Computed values

W(110) bearing 0.5 ML O at threefold hollow sites in a (2×1) arrangement, band of the symmetric C-H stretch of CH3 bonded to N (one mode per cell) at the reacting site after the step SiMe3(NMe2) → SiMe3* + NMe2*, supercell cross-section 1.1 nm² by PBEsol (remark: the product may have lower forms) => average interatomic distance in the bonds that stretch 1.106 Å
β-N4Si3 (P6_3/m), Mg_Si–C_N pair, charge 0, spin 1/2, on the N site with 3 Si at a mean 1.73 Å, about C1 symmetry, nucleus: N with 3 Si at 1.71 to 1.72 Å, 2.56 Å from the atom with the most spin by r2SCAN on HSE06 geometries (remark: in a test radical the isotropic part was over 25% off the all-electron value) => ¹⁴N Fermi contact hyperfine constant 4.49 MHz, ¹⁴N dipolar HFCC A_dip (A∥ = A_iso + 2A_dip) 2.82 MHz
transition structure of aqueous Hf-O bond scission by water in the Hf(OH)3-OHf(OH)3 cluster representing HfO2, 4 further explicit waters, in pure water, hydrolysis; at this point: Hf-O breaks by ωB97M-V/SMD//B3LYP-D4 => Wiberg index of the scissile Hf–O bond to the leaving group 0.11, IAO atomic charge at the Hf centre 1.73 e, charge of the departing O atom in the intrinsic atomic orbital basis -0.85 e
formation of cyclo[CCCHCHCHCH]* and H* from cyclo[CCHCHCHCHCH]* on the Rh(100) facet by optB88-vdW//rev-vdW-DF2 (remark: the same calculation in rev-vdW-DF2 missed its lab check) => E_TS − E_IS, with the adsorbed reactant as initial state 0.49 eV
Si_Ta at the (10-12) twin boundary of WC-type TaN, one segregated atom for every 0.69 nm² of boundary by RPBE (remark: not checked against measurements) => Rice-Wang change in work of separation per solute atom, solute at its most stable site on either fracture surface (negative if embrittling) -2.18 eV
amorphous indium gallium zinc oxide with an atomic ratio of In:Ga:Zn = 1:4:1, In atom (bonded to 6 O; to 5 O without the defect; 2.82 Å from the defect) at interstitial H (charge -1; as a hydroxyl; nearest metals Ga at 2.4 Å, Zn at 2.4 Å, Ga at 2.5 Å, Ga at 2.5 Å and In at 2.8 Å) by r2SCAN (remark: such values missed their lab check, which had only other elements; a learned potential made the glass; metals trap two of the electrons, and in HSE06 such forms are almost never as stable as charge +1) => nuclear quadrupole interaction constant C_Q(¹¹⁵In) -133 MHz, electric field gradient asymmetry parameter 0.75
Si2Ti (Fddd), randomly placed Rh atoms on Ti sites, 36% of Ti sites, equivalent to 11.9 per 100 total lattice sites by PBEsol => N(E_F) 0.35 states/(eV atom)
interstitial O in amorphous In-Zn oxide (In:Zn = 1:3), at a site where it rests at charge 0 as a peroxide ion, with O bonded to Zn at 1.98 Å, Zn at 2.00 Å, and O bonded to Zn at 1.99 Å, In at 2.14 Å, Fermi level at the conduction band minimum, against ½O2 by HSE06 (remark: a learned potential made the glass; not checked against measurements, and a related check on crystals missed; one site in one model) => defect formation energy, q = 0 0.81 eV
amorphous indium gallium zinc oxide with an atomic ratio of In:Ga:Zn = 4:1:1, In atom (bonded to 6 O; 3.99 Å from the defect) at an O vacancy holding one H (charge -1; as H on metal; the missing O was bonded to 1 In and 2 Ga; nearest metals Ga at 1.6 Å, In at 1.7 Å, Ga at 2.1 Å, In at 3.5 Å and In at 3.6 Å) by HSE06 on r2SCAN geometries (remark: such values missed their lab check, which had only other elements; a learned potential made the glass; it may ionize in a larger cell; metals trap two of the electrons, and in HSE06 such forms are almost never as stable as charge +1; the sign means little, as η is near 1) => nuclear quadrupole interaction constant C_Q(¹¹⁵In) -218 MHz
bare Mo2N(001) in its β phase, ordered monolayer of the carboxylic acid C7H6O2 (R-COOH → RCOO* + ½ H2, R = phenyl), grafting density 3.69 molecules/nm², 2 per simulation cell by rev-vdW-DF2 (remark: this kind of calculation missed its lab check; r2SCAN+rVV10's magnetism here may be an artefact; such changes were mostly too negative) => work function shift relative to the uncoated surface -1.01 eV
interstitial H in amorphous In-Ga-Zn-O with an In:Ga:Zn atomic ratio of 2:1:3, number of atoms: 162, sample index: 1 by HISS + transition-state theory with r2SCAN prefactors (remark: a learned potential made the glass; the activation energy is too high, to judge by measurements) => log10 of the defect diffusion coefficient in cm²/s for charge state +1 at 100 °C -20.8, log10 of the defect diffusion coefficient in cm²/s for charge state +1 at 200 °C -16.7, log10 of the defect diffusion coefficient in cm²/s for charge state +1 at 300 °C -14.0
amorphous indium gallium zinc oxide with an atomic ratio of In:Ga:Zn = 2:1:2, O atom (bonded to 3 In; 3.00 Å from the defect) at an O vacancy holding one H (charge +1; as H on metal; the missing O was bonded to 2 In and 1 Ga; nearest metals In at 2.0 Å, Ga at 2.0 Å, In at 2.1 Å, Ga at 3.2 Å and Zn at 3.6 Å) by r2SCAN (remark: not checked against measurements; a learned potential made the glass; includes a lasting rearrangement of the glass; without the cell's charged background, about 0.2 eV higher per unit of positive charge; with the core hole its sign may differ) => initial-state chemical shift of the O 1s binding energy from its mean in the defect-free film -0.31 eV, initial-state O 1s core-level binding energy shift relative to the same atom in the defect-free structure 0.02 eV
A-type La2O3, Zr_La–Al_La pair, charge +1, atom: O with 1 Al at 1.80 Å, 1 Zr at 2.14 Å and 2 La at 2.47 Å, 1.8 Å from the defect by r2SCAN ΔSCF (remark: such values missed their lab check) => oxygen 1s core-electron binding energy minus its value at the same site in the defect-free lattice 0.88 eV, O 1s XPS chemical shift vs. the mean of all oxygen sites in the defect-free crystal 1.01 eV, initial-state O 1s binding-energy shift with respect to the corresponding site in the pristine crystal 0.42 eV, final-state contribution to the O 1s core-level shift relative to the same site in the perfect crystal 0.46 eV
rutile MgF2 (P42/mnm), Ir on Mg's site by DD-RSH-CAM => E_ZPL (hole capture, initial charge 0) 8.79 eV, relaxation energy for hole capture in charge state 0 2.86 eV, mean phonon energy E_ph for capture of a hole by the 0 charge state 52 meV, Huang–Rhys factor (lower bound) for hole capture in the 0 charge state 55.5, classical hole capture barrier (q = 0) 3.07 eV, emission peak energy for radiative hole capture in charge state 0 5.93 eV
HCOOH* → HCO* + OH* on PF3/Ir(111) (PF3 precoverage = 2.9 nm⁻²), cell cross-section 1.03 nm^2 by rev-vdW-DF2 (remark: this method missed its lab check on clean surfaces' barriers; any barrier to entering the layer is left out) => transition-state energy referenced to the vapour-phase reactant -0.31 eV
a single Sb adatom on Re(0001) by transition-state theory on r2SCAN+rVV10 (remark: this method missed its lab check on barriers; only a scale, as the barrier is under 3 kT) => Γ_hop per path in the easiest direction at 400 °C 1.1e+11 s⁻¹